Simulation summary

rev-vdW-DF2 gives the neutral silicon vacancy (V_Si) (site 1 of 2) in ordered Sn0.5Si1.5GeC (Fmm2) (32-site supercell) (remark: doubtful: the cells may differ in a second way, such as a distortion that only some of them made, so their differences needn't come from the stated change) an electronic DOS in a window of about ±0.4 eV centered on the Fermi energy of 0.229 states/eV per atom. HSE06 predicts that the neutral copper vacancy (V_Cu) (next to 4 Ag and 8 Cu) in Ag6Cu5Al (Amm2) (36-site supercell) has an electronic DOS in a window of about ±0.4 eV centered on the Fermi energy of 0.252 states/eV per atom. PBEsol predicts that a neutral N vacancy in Ta4Al2CN (P-3m1) (32-atom cell) has an electronic DOS in a window of about ±0.4 eV centered on the Fermi energy of 0.366 states/eV per atom. HISS gives a magnesium dopant on a palladium site (Mg_Pd) in L12 VPd3 (sublattice concentration 1/24) an electronic DOS in a window of about ±0.4 eV centered on the Fermi energy of 0.429 states/eV per atom, a spin polarization around the Fermi energy of 10.77 % and a maximum spin magnetic moment on a single atom of 2.578 μB.